wurtzite GaN containing 41.7 at.% lutetium relative to total cations, no applied stress, one SQS realization with cell contents Ga28Lu20N48, uniformly poled (one domain) by r²SCAN+rVV10 (remark: not checked against measurements) => 33 component of the piezoelectric stress tensor e 1.88 C/m², 31 component of the piezoelectric stress tensor e -0.58 C/m², 15 component of the piezoelectric stress tensor e -0.28 C/m², effective thin-film piezoelectric coefficient e31,f -1.76 C/m²
perovskite SrTiO3, (111) film at +2% biaxial strain, space group Cc, pseudocubic axes a ≤ b ≤ c by r²SCAN+rVV10 (remark: not checked against measurements; functionals give different space groups; omits the quantum motion that keeps real SrTiO3 non-polar) => mean polar off-centring of titanium along the a axis 0.092 Å, mean polar displacement Δ_Ti along b 0.075 Å, mean polar displacement Δ_Ti along c 0.073 Å
rutile TiO2, (001) film strained 25% of the way to the lattice of IrO2, space group P42/mnm, the ideal rutile cell's axes a ≤ b by DFT-LDA (remark: the same calculation in PBEsol on the r2SCAN+rVV10 structure missed its lab check) => optical dielectric constant along the a axis 7.50, bb component of the electronic dielectric tensor 7.50, high-frequency dielectric constant along c 8.83
gas-phase ion-pair formation e⁻ + PtMe2(cod) → PtMe(cod)⁺ + CH3⁻ + e⁻, cod: 1,5-cyclooctadiene by B2GP-PLYP-D3(BJ)//ωB97X-D3(BJ) (remark: not checked against measurements) => thermochemical onset at 0 K 8.97 eV
clean tungsten (110) surface, (cyclopentadienyl)tris(dimethylamido)hafnium adsorbed on a full inhibitor layer of 1-hexyne (bound by BuCCH → C6H9* + ½ H2; 5.4 per nm²), A = 1.48 nm², P = 10 Pa by transition-state theory on optB88-vdW//r²SCAN+rVV10 (remark: not checked against measurements; with estimated vibrations) => base-10 logarithm of the equilibrium fractional coverage of the intact adsorbate at 250 °C, without reactions -8.1
reduced-density amorphous InGaZnO4 (ρ = 5.53 g cm⁻³), In atom (with a share of the trapped electrons; neighbours O at 2.08, 2.09 and 2.13 Å; nearest metal In at 2.81 Å; 4.34 Å from the defect) at interstitial H (charge -1; as a hydroxyl; nearest metals Zn at 2.3 Å, In at 2.5 Å, In at 2.6 Å, In at 3.0 Å and Ga at 3.5 Å) by r2SCAN meta-GGA (remark: a learned potential made the glass; metals trap two of the electrons, and in HSE06 such forms are almost never as stable as charge +1; includes a lasting rearrangement of the glass) => defect-induced increase in the s-electron population of the atom's sphere 0.10
a 5-atom Ir cluster on Cu(100), lowest form found, unreacted with the surface by r²SCAN+rVV10 (remark: this method missed its lab check; a larger cell may hold a lower, longer shape; rests on an intact structure that is metastable against reacting with the surface) => fragmentation energy into adsorbed clusters of 3 and 2 atoms 1.54 eV
NiAl (Pm-3m), step along [011] on the Al-ended (100) surface, unreconstructed, one layer high, from the vicinal (5 -1 1) surface with terraces 10.1 Å wide, lowest-energy edge termination in PBEsol at midway chemical potentials, whose least coordinated atom is Al with 7 neighbours, with 1 fewer Al atom per period than the crystal and its terraces would have by LDA on rescaled PBEsol geometries (remark: such dipoles came out smaller than the few measured ones) => step dipole per period along the edge (positive values lower the work function) -0.176 D
amorphous SiO2 with 4.1 OH per nm², etch step (*O)SiF3 + HF(g) + HF(g) → *OH + HF(g) + SiF4(g) (HF breaking the last Si-O back bond, with a second HF as the proton's relay; once the site has reacted with 1 HF), at a site where one Si atom starts bonded to F at 1.56, F at 1.57, F at 1.57, O at 1.59 Å, 1.45 nm² cell by HSE06-D3(BJ)//r²SCAN+rVV10 (remark: r2SCAN+rVV10 missed its lab check on barriers; one patch of a glass that a learned potential made; one site of one small amorphous model; the surface is metastable, as it has a lower form) => activation energy from the adsorbed state 1.50 eV, TS energy relative to separated reactants 0.27 eV, reverse barrier from the adsorbed products 1.21 eV
free pair of neutral nitrogen atoms, lowest-energy state found, zero impact parameter, as a function of c.m. collision energy by scalar-relativistic PBE0 (remark: not checked against measurements) => distance of closest approach at 1000 eV 0.2187 Å, distance of closest approach at 3000 eV 0.1189 Å
O atom adsorbed on bare IrO2(110), θ = 0.83 nm⁻² by rev-vdW-DF2 (remark: the same calculation in r2SCAN+rVV10 missed its lab check; the thin slab distorts) => E_ad (negative values indicate attraction to the surface) -4.32 eV, E(adsorbate/surface) − E(surface) − ½E(O2) -1.23 eV
gas-phase reaction Al(CH3CH(CH2)CH3)2(iPr-amd) → AlH(CH3CH(CH2)CH3)(iPr-amd) + CH3C(CH2)CH3, iPr-amd: N,N'-diisopropylacetamidinate by r²SCAN+rVV10//PBE0-D3(BJ) (remark: the same calculation in ωB97M-V missed its lab check) => ΔH_298K of reaction 107.7 kJ/mol
clean InAs(110), reaction N (adatom) + As (top layer) → N (top layer) + As (adatom) (an adatom's exchange into the top layer), 1.57 nm² cell by RPBE//r²SCAN+rVV10 (remark: not checked against measurements) => E_rxn 0.34 eV, ΔE_rxn, product at the best site found 0.04 eV
one Pt atom on free-standing pristine monolayer 1T-HfS2, at the transition state for passing through by r²SCAN+rVV10 => distance from the sheet's mid-plane 0.00 Å, net Bader charge of Pt -0.47 e, μ_Pt (Hirshfeld) 0.00 μ_B, net spin moment 0 μ_B, shortest Pt–S interatomic distance 2.34 Å, shortest Pt–Hf interatomic distance 2.49 Å
yttrium- and titanium-doped Pca2_1 ZrO2 with the two dopants on 12.5% and 6.25% of the cation sites respectively and 3.12% of the O sites vacant for charge compensation, fully relaxed, one Zr26Y4Ti2O62 SQS, lowest unconstrained polarization switching pathway found for 32 f.u. by HSE06 on r²SCAN+rVV10 geometries (remark: not checked against measurements; the polar phase is strongly distorted) => ferroelectric switching barrier 54.2 meV per formula unit
wurtzite GaN containing 16.7 at.% lanthanum relative to total cations, (0001)-oriented film at -1% biaxial strain, single Ga40La8N48 special quasirandom structure by GGA-PBEsol (remark: the same calculation in r2SCAN+rVV10 missed its lab check) => high-frequency dielectric constant perpendicular to the c axis 6.75, high-frequency dielectric constant parallel to the c axis 6.93
rock-salt magnesium oxide, N_O defect, charge +1, spin 1, about D3d symmetry, nucleus: O with 6 Mg at 2.09 to 2.11 Å, 5.94 Å from the atom with the most spin, mean of 6 alike by HSE06 hybrid DFT => smallest-magnitude principal value of the ¹⁷O hyperfine tensor 0.10 MHz, ¹⁷O HFC principal value A_ii (second largest in magnitude) 0.13 MHz, ¹⁷O A-tensor eigenvalue of largest magnitude -0.75 MHz, A_iso^core(¹⁷O) 0.20 MHz
an O vacancy near the interface of monoclinic HfO2(001) on amorphous SiO2, 0.7 Å into the monoclinic HfO2 from interface 1, total charge +2, reaction: H in the O vacancy + H on a nearby anion → the vacancy + H2 by HSE06 hybrid DFT (remark: one path at one site in one model; not checked against measurements) => barrier for the forward reaction 0.99 eV, E_TS − E_FS 0.37 eV, reaction energy (negative = exothermic) 0.62 eV
wurtzite gallium nitride (P63mc), B_Ga defect, charge 0, atom: N with 4 Ga at 1.93 to 1.94 Å, 3.3 Å from the defect by HSE06 ΔSCF on r²SCAN geometries (remark: such values missed their lab check) => N 1s core-electron binding energy shift (ΔCEBE) relative to the pristine lattice -0.11 eV
amorphous In-Ga-Zn-O (In:Ga:Zn = 1:1:4), O atom (bonded to 1 In and 3 Zn at 2.02 to 2.11 Å), defect-free, melt-quenched sample 1 by r2SCAN meta-GGA (remark: such values missed their lab check; a learned potential made the glass) => C_Q(¹⁷O) -3.43 MHz, electric field gradient asymmetry parameter 0.72
fluorinated (0001)-oriented alpha-phase Al2O3, fluorine areal density 10.2×10¹⁴ cm⁻², reaction Al* + 3 F* + 2 PMe3(g) → Al vacancy + AlF3(PMe3)2(g) at a top Al atom (originally bonded to 3 F and 3 O), rebuilt surface structure, A_cell = 1.37 nm² by ωB97M-V//r²SCAN+rVV10 (remark: not checked against measurements; the starting site has a lower form; the surface has many rebuilt forms, and lower ones may exist) => energy of the overall reaction per atom removed 2.46 eV
amorphous In-Ga-Zn-O (In:Ga:Zn = 5:1:6), O atom (neighbours Zn at 1.95 Å (which has 4 O), Zn at 1.98 Å (4 O), Zn at 2.04 Å (5 O), In at 2.21 Å (4 O); 3.39 Å from the defect) at an O vacancy (charge +1; the missing O was bonded to 1 In, 1 Ga and 2 Zn; nearest metals Ga at 1.9 Å, In at 2.0 Å, Zn at 2.0 Å, Zn at 2.8 Å and Zn at 2.9 Å) by HSE06 on r²SCAN geometries (remark: a learned potential made the glass; it may ionize in a larger cell; this form is never the stable one in HSE06) => s-orbital spin population in the atom's PAW sphere 0.005 electrons, l = 1 projected spin population in the atom's PAW augmentation sphere 0.044 electrons
Mn at the bcc Mo Σ11 (113)[1-10] symmetric tilt boundary, on the most open Mo site of the GB, 1 solute/0.99 nm² by r2SCAN meta-GGA (remark: this method missed its lab check) => solute segregation energy, referenced to a substitutional site in bulk Mo (negative values favour segregation) -0.48 eV
ruthenium aluminide (Pm-3m), [001] shear on (110) at fixed hydrostatic p = 4 GPa, other σ_ij relaxed, σ and ε taken with respect to the unsheared state at p by r2SCAN meta-GGA (remark: run without spin, though a magnetic state lies lower at the highest stress) => interatomic distance of the most elongated Ru-Al neighbor pair at 17.5% applied shear strain 2.846 Å
atomic N adsorbed on bare wurtzite ZnO(10-10), θ = 0.75 nm⁻² by r²SCAN+rVV10 (remark: not checked against measurements; a bond of the surface opens) => E_ad (negative values indicate attraction to the surface) -1.86 eV, E(adsorbate/surface) − E(surface) − ½E(N2) 2.94 eV
bcc Mo(001) / fcc Rh(001) junction, layers listed bottom to top, 10:13 commensurate supercell, up to 1.4% strain, close-packed directions misaligned by 15° between successive crystals by r²SCAN + Landauer transport (remark: this method missed its lab check; an idealized interface; it has moments that may be an artifact) => Sharvin-corrected specific resistance 1.32 fΩ m², mean reflection coefficient for electrons arriving from the bottom Mo layer 59.0 %, mean electron reflectance for downward incidence from the upper Rh 77.9 %, Landauer conductance divided by cross-sectional area 0.5169 ×10¹⁵ S/m²
Ge(100)-(2×1):F with one F per dimer atom, etch step F2(g) → F (on a further Ge and a further Ge) + F (on the site's neighbour Ge), with the surface's Ge-Ge parted (the first reaction of F2 near the Ge-Ge dimer bond of (*Ge)2(*GeF)GeF), lateral cell size: 1.28 nm² by r²SCAN+rVV10 => change in zero-point energy upon adsorption, before reaction 0.03 eV, ZPE correction to ΔE_rxn (product relative to separated reactants) 0.03 eV
clean ruthenium (0001) surface, reaction AlMe2(OiPr) → AlMe(OiPr)* + Me* (AlMe2(OiPr) = isopropoxodimethylaluminium) at a full inhibitor layer of acetylacetone (enol) (bound by Hacac → C5H7O2* + ½ H2; 2.5 per nm²), less one molecule per cell,, A = 1.57 nm², P = 10 Pa by transition-state theory on r²SCAN+rVV10 (remark: not checked against measurements; with estimated vibrations) => k_B T² d ln k/dT for the reaction from the adsorbed state at 250 °C 0.19 eV, log10 of the forward prefactor in s⁻¹ at 250 °C, with the adsorbed state as the initial state 13.1, log10 of the rate constant from the adsorbed state in s⁻¹ at 250 °C 11.2, log10 of the fraction of impinging molecules that react at 250 °C 0.0
Rh2Si (Pnma), Si on Rh's site, the 4c Rh site whose nearest neighbor is Si at 2.47 Å by r2SCAN meta-GGA => point-defect relaxation volume from a 192-site supercell calculation 1.6 Å^3, d_min(defect–Rh) 2.49 Å, displacement of the Si defect atom from its site center 0.48 Å, Q_Bader(Si), defect atom 0.80 e
an extra Zn atom in amorphous sp²-bonded BN, charge +2, Fermi level at mid-gap, mean over cells' lowest sites by PBEsol on r²SCAN geometries (remark: not checked against measurements; the glass is a bond-switching model; the glass settled further in some cells) => solution energy referenced to bulk Zn 1.47 eV, solution energy relative to a free Zn atom -0.11 eV
non-crystalline In-Ga oxide of metal composition In:Ga = 1:5, O atom (bonded to 3 Ga; 3.42 Å from the defect) at interstitial H (charge -1; as a hydroxyl; nearest metals Ga at 2.6 Å, Ga at 2.6 Å, In at 2.8 Å, Ga at 3.1 Å and Ga at 3.1 Å) by r2SCAN meta-GGA (remark: not checked against measurements; a learned potential made the glass; metals trap two of the electrons, and in HSE06 such forms are almost never as stable as charge +1; without the cell's charged background, about 0.2 eV higher per unit of positive charge; with the core hole its sign may differ) => O 1s binding energy shift without final-state effects, relative to the O average in the defect-free film -0.20 eV, initial-state oxygen 1s core-electron binding energy minus that of the same atom without the defect 0.00 eV
copper dialuminide (I4/mcm), Cl_i diffusion, ∥ [001] (fastest axis), P_Cl2 = 1 bar, hypothetical dilute solid solution with no compound formed by RPBE + harmonic transition-state theory on rescaled r²SCAN geometries and vibrations (remark: not checked against measurements) => common logarithm of the permeability coefficient in atoms per metre per second at 100 °C -11.9, common logarithm of the permeability coefficient in atoms per metre per second at 400 °C 1.3, common logarithm of the permeability coefficient in atoms per metre per second at 800 °C 7.4